Simulation summary

| compound | method | remark | adatom binding energy relative to the free atom (negative = bound) [eV] |
|---|---|---|---|
| Zr adatom on Al(110) | r2SCAN+rVV10 | this method missed its lab check on metal adatoms; the adatom is metastable, as it's lower once it enters or rearranges the surface | -5.333 |
| Ni single adatom on one-layer WS2, 3% biaxial stretch | DFT-PBEsol | the same calculation in r2SCAN+rVV10 missed its lab check on metal adatoms | -3.904 |
| one Co atom adsorbed on two Ru monolayers grown pseudomorphically on Pt(111) | DFT-PBEsol | the same calculation in r2SCAN+rVV10 missed its lab check on metal adatoms; the added element's arrangement is assumed | -4.803 |
| a single Mo adatom on Au(111) under 3% of biaxial tension | RPBE | the same calculation in r2SCAN+rVV10 missed its lab check on metal adatoms; a lower site may have been missed; the adatom is metastable, as it's lower once it enters or rearranges the surface; functionals disagree on its spin | -2.822 |
| a single W adatom on Cu(100) with Ag in a quarter of its top layer | RPBE | the same calculation in r2SCAN+rVV10 missed its lab check on metal adatoms; the adatom is metastable, as it's lower once it enters or rearranges the surface; the added element's arrangement is assumed | -2.715 |
| single Pb adatom on H-terminated Si(111) (one H per surface Si atom) | r2SCAN+rVV10 | this method missed its lab check on metal adatoms; it has partly or wholly broken a bond of the surface | -1.265 |
| isolated Mn adatom on Ta(110) under 3% biaxial compressive strain | RPBE | the same calculation in r2SCAN+rVV10 missed its lab check on metal adatoms | -3.042 |
| a single Al adatom on monolayer WSe2 under 3% of biaxial tension | DFT-PBEsol | the same calculation in r2SCAN+rVV10 missed its lab check on metal adatoms | -1.405 |